According to r2SCAN, the argon interstitial (Ar_i) in rutile F2Mg (remark: this charge state isn't settled) has a shortest Ar–F bond length, q = +2 of 2.16 Å.